Computed values

monoclinic Ag1 Bi1 Pb1 Se3 (P2$_{1}$/m) | r2SCAN+rVV10 | distance between the nearest silver and selenium atoms 2.68 angstrom | distance between the nearest bismuth and selenium atoms 2.84 angstrom | distance between the nearest lead and selenium atoms 3.05 angstrom
PbGa2Br8 (C2/m) | r2SCAN+rVV10 | distance between the nearest gallium and bromine atoms 2.29 angstrom | distance between the nearest lead and bromine atoms 3.03 angstrom